Calculations on an ordered monolayer of the phosphonic acid C12H27O3P (R-PO(OH)2 → RPO3H* + ½ H2, R = dodecyl) on bare Rh(111) (3.22 molecules per nm², 1 per cell) with optB88-vdW on rev-vdW-DF2 geometries (remark: not checked against measurements) yield a reaction energy per molecule (from the uncoated surface and the gas, negative if favourable) of -2.87 eV. With DFT-r2SCAN, we obtain for an O atom (bonded to 3 In and 1 Zn; 3.20 Å from the defect) at interstitial H (charge -1; as a hydroxyl; nearest metals Zn at 2.2 Å, In at 2.6 Å, Zn at 2.9 Å, In at 3.1 Å and In at 3.1 Å) in amorphous In-Zn mixed oxide with a molar In-to-Zn ratio of 2:1 (remark: not checked against measurements; a learned potential made the glass; the structure isn't a minimum in HSE06; it may ionize in a larger cell; metals trap two of the electrons, and in HSE06 such forms are almost never as stable as charge +1; includes a lasting rearrangement of the glass; without the cell's charged background, about 0.2 eV higher per unit of positive charge; with the core hole its sign may differ) an initial-state O 1s binding-energy shift (relative to its element's mean in the defect-free film) of 0.08 eV and an initial-state O 1s binding-energy shift (relative to the same atom without the defect) of 0.05 eV. Calculations on O-site N in InGaZnO4 in P2/m (ordered-cation cell, O site, neighbours 3 In + 1 Zn, d_avg = 2.12 Å, M = 1 μB (q = +4), M = 2 μB (q = +3), metastable at q = +3) with HISS (remark: it has rearranged away from the named sites; one charge is never the lowest (negative U); an unsure charge correction; this method missed its lab check) yield a transition level above valence band (+4/+3) of 3.14 eV and a transition level below conduction band (+4/+3) of 0.90 eV. With r²SCAN+rVV10, we obtain for the reaction SiH2* → SiH* + H* (decomposition of an adsorbed fragment; the group's H moves to a surface Si atom that is bonded to its site) bridging neighbouring atoms of two dimers in one row (Si and Ge) on otherwise clean Si(001)-2×1 (2.36 nm² cell) (remark: a state with two lone dangling bonds may have a lower, spin-polarized form) a length of the new H-Si bond in the product of 1.49 Å. Calculations on the reaction SiO* → O* + Si* on Al-terminated γ-TiAl(110) with RPBE//rev-vdW-DF2 (remark: the saddle has no imaginary mode on a rigid slab) yield an activation barrier from the adsorbed reactant of 0.03 eV and an energy of the transition state relative to the gas-phase reactant of -2.25 eV. With RPBE, we obtain for a Si adatom on Cu(111) (remark: the same calculation in r2SCAN+rVV10 missed its lab check on barriers) a hopping diffusion barrier in the easiest direction of 0.056 eV. Calculations on the initial uptake of HfCl4 after the inhibitor (dimethylamino)trimethylsilane (100 Pa; a full layer wherever it stays) on bare Cu(111) versus amorphous Si2N2O with 1.7 NH2, 3.4 OH and 3.4 NH per nm² (p_precursor = 10 Pa) with transition-state theory on rev-vdW-DF2//r²SCAN+rVV10 (no better than guessing on published processes) (remark: this method missed its lab check on sticking probabilities; first steps on ideal surfaces, not a film's selectivity; one patch of a glass that a learned potential made; the limits are for a further step that takes 1 s or no time; the slab has a lower form; this approach missed its lab check on selectivity; uptake on Si2N2O may be too low) yield a lower limit of log10 of the uptake rate on Cu(111) over that on Si2N2O (150 °C) of 16.3, a lower limit of log10 of the uptake rate on Cu(111) over that on Si2N2O (250 °C) of 11.2, a lower limit of log10 of the uptake rate on Cu(111) over that on Si2N2O (350 °C) of 7.7, a upper limit of log10 of the uptake rate on Cu(111) over that on Si2N2O (150 °C) of 25.1, a upper limit of log10 of the uptake rate on Cu(111) over that on Si2N2O (250 °C) of 21.3 and a upper limit of log10 of the uptake rate on Cu(111) over that on Si2N2O (350 °C) of 18.7. With DFT-r2SCAN, we obtain for Hf-site Hg in m-HfO2 (spin magnetic moments of 1 and 0 μB in charge states -3 and -4, respectively, metastable in charge state -4) (remark: one charge is never the lowest (negative U); the host also self-traps holes; such energies were too low in their lab check) a vertical emission energy if radiative (hole capture at charge -4) of 2.34 eV. Calculations on the reaction SiH4 → SiH3* + H* on H-terminated Ge(100)-(2×1), one H per surface dimer atom (1.28 nm² supercell) with r²SCAN+rVV10 yield a length of the new Si-Ge bond in the product of 2.38 Å and a length of the new H-Ge bond in the product of 1.53 Å. Calculations on LaAuCd in P-62m (r2SCAN-optimized geometry) with HSE06 + Boltzmann transport with a constant relaxation time (remark: the same calculation in r2SCAN missed its lab check on Hall coefficients for a constant mean free path; a component's sign depends on the scattering that is assumed) yield an ordinary weak-field Hall coefficient at 295 K (negative if electron-like) (field along a) of 1.86 ×10⁻¹⁰ m³/C, an ordinary weak-field Hall coefficient at 295 K (negative if electron-like) (field along c) of 8.67 ×10⁻¹⁰ m³/C and an ordinary weak-field Hall coefficient at 295 K (negative if electron-like) (averaged over directions) of 4.13 ×10⁻¹⁰ m³/C. Calculations on the reaction AlH2(acac)* → AlH(acac)* + H* on Al/Ir-terminated IrAl(110) (acac: acetylacetonate) with harmonic transition-state theory on RPBE//rev-vdW-DF2 (remark: a bond is so stretched that an adsorbate may be little more than its pieces) yield a log10 of the forward rate constant in s⁻¹ (200 °C) of 11.5, a log10 of the forward rate constant in s⁻¹ (300 °C) of 11.8, a log10 of the forward rate constant in s⁻¹ (400 °C) of 12.0 and a log10 of the backward rate constant in s⁻¹ (300 °C, per site at unit coverages) of 9.7. With optB88-vdW//rev-vdW-DF2, we obtain for NH3(a) + F(a) → NH2(a) + HF(a) on TaSi2(10-12) (Si-terminated) (remark: not checked against measurements) a reaction energy (each species adsorbed separately) of 0.69 eV. Calculations on a surface Ta atom (bonded to H and 5 N, and to B of the adsorbate; 0.6 Å below the adsorbate-free surface's top heavy atom; one of 2 alike) beside reacted B2H6 (rearranged) on bare, distorted (100) surface of cubic TaN (surface concentration Γ = 0.65 nm⁻²) with RPBE ΔSCF on r²SCAN+rVV10 geometries (remark: its lab check passed, but had no case like this; the thin slab distorts; the surface is metastable, as it has a lower form; the slab is probably too thin, so it may be 0.4 eV off; other products may be lower) yield a core-level Ta 4f7/2 binding-energy shift (relative to the substrate's own line) of -0.28 eV. Calculations on a Ga atom (with a share of the trapped electrons; neighbours O at 1.92, 1.98, 2.00 and 2.05 Å; nearest metal Ga at 2.63 Å; 1.58 Å from the defect) at an O vacancy (charge 0; the missing O was bonded to 3 Ga; nearest metals Ga at 1.5 Å, Ga at 1.6 Å, Ga at 2.5 Å, Ga at 3.3 Å and Ga at 3.3 Å) in amorphous form of Ga2O3 with DFT-r2SCAN (remark: a learned potential made the glass) yield a gain of s electrons in the atom's sphere (relative to the same atom without the defect) of 0.07. With transition-state theory on optB88-vdW//r²SCAN+rVV10, we obtain for the reaction RuCp2 → C10H9Ru* + H* (by C-H scission; RuCp2 = bis(cyclopentadienyl)ruthenium) at a full inhibitor layer of acetic acid (bound by AcOH → C2H3O2* + ½ H2; 7.6 per nm²), less one molecule per cell, on clean ruthenium (0001) surface (in-plane cell area 1.57 nm², pressure of the gas 10 Pa) (remark: not checked against measurements; assumes that the H is carried off; with estimated vibrations) a log10 of the net rate per site in s⁻¹, ignoring competing reactions (150 °C) of -27.9, a log10 of the net rate per site in s⁻¹, ignoring competing reactions (250 °C) of -22.7 and a log10 of the net rate per site in s⁻¹, ignoring competing reactions (350 °C) of -19.1. Calculations on the gas-phase reaction Ga(OtBu)3 + NH3 → Ga(NH2)(OtBu)2 + tBuOH with PBE0-D3(BJ) (remark: not checked against measurements) yield a reaction enthalpy at 298 K of 24.1 kJ/mol and a reaction entropy at 298 K and 1 bar of 55 J/(mol K).